formula, space group, system, theory, remark, result
SnGe3, R-3, "(10-10) surface, 9.0 Å film", HSE06 hybrid DFT, doubtful, density of electronic states g(E) within roughly 0.2 eV on either side of the Fermi level 0.230 states/eV per atom
Ti5MoZn4, P4/mmm, "(110) surface, film 4.5 angstroms in thickness", DFT (PBEsol), -, density of electronic states g(E) within roughly 0.2 eV on either side of the Fermi level 1.364 states/eV per atom
ScTiP, P4/nmm, "(101) surface, film 13.1 angstroms in thickness", HSE06 hybrid DFT, -, density of electronic states g(E) within roughly 0.2 eV on either side of the Fermi level 0.637 states/eV per atom
Ir3Ni, Pmmm, -, HSEsol, -, density of electronic states g(E) within roughly 0.2 eV on either side of the Fermi level 0.829 states/eV per atom; avg. Fermi velocity v_F 4.630 10⁵ m/s
Pd13Ni2, P-1, "(100) surface, film 9.3 angstroms in thickness", r2SCAN meta-GGA, -, density of electronic states g(E) within roughly 0.2 eV on either side of the Fermi level 1.050 states/eV per atom; spin polarisation near the Fermi level -58.39 %; maximum site-projected spin moment 1.285 μ_B
SrAu2Sn2, P21/m, "(010) surface, film 6.9 angstroms in thickness", HSEsol, -, density of electronic states g(E) within roughly 0.2 eV on either side of the Fermi level 0.450 states/eV per atom
NiCu3, P4/mmm, "(110) surface, film 8.8 angstroms in thickness", mBEEF, -, density of electronic states g(E) within roughly 0.2 eV on either side of the Fermi level 0.586 states/eV per atom
Co7Ga3, C2/m, -, optPBE-vdW, -, density of electronic states g(E) within roughly 0.2 eV on either side of the Fermi level 0.998 states/eV per atom; spin polarisation near the Fermi level -48.68 %; maximum site-projected spin moment 1.586 μ_B
Ga2PSb, C2/m, "(010) surface, 7.3 Å film", HSE06 hybrid DFT, doubtful, density of electronic states g(E) within roughly 0.2 eV on either side of the Fermi level 0.306 states/eV per atom
UCuSb2, P4/nmm, "(100) surface, 6.4 Å film", DFT (PBEsol), -, density of electronic states g(E) within roughly 0.2 eV on either side of the Fermi level 2.014 states/eV per atom; spin polarisation near the Fermi level 83.55 %; maximum site-projected spin moment 2.188 μ_B
LaBi3, -, "(100) slab, film thickness ca. 9 Å, Miller indices {110} in the underlying tetragonal lattice, Pb substitution at the outermost Bi positions", v2-sregTM, doubtful, density of electronic states g(E) within roughly 0.2 eV on either side of the Fermi level 0.684 states/eV per atom
SnSb3Te6, Cm, -, r2SCAN+D3(BJ), -, density of electronic states g(E) within roughly 0.2 eV on either side of the Fermi level 0.328 states/eV per atom
RhCo3, P4/mmm, "(110) surface, 7.2 Å film", DFT-LDA, -, density of electronic states g(E) within roughly 0.2 eV on either side of the Fermi level 1.547 states/eV per atom; spin polarisation near the Fermi level -32.16 %; maximum site-projected spin moment 1.739 μ_B
MoPd2, R-3m, -, r2SCAN meta-GGA, -, density of electronic states g(E) within roughly 0.2 eV on either side of the Fermi level 0.997 states/eV per atom; avg. Fermi velocity v_F 4.362 10⁵ m/s
NiAgCu2Al6, Cm, "(010) surface, film 4.1 angstroms in thickness", optPBE-vdW, doubtful, density of electronic states g(E) within roughly 0.2 eV on either side of the Fermi level 0.425 states/eV per atom
YIn6, P4/nbm, "(101) surface, 7.7 Å film", HSE06 hybrid DFT, -, density of electronic states g(E) within roughly 0.2 eV on either side of the Fermi level 0.418 states/eV per atom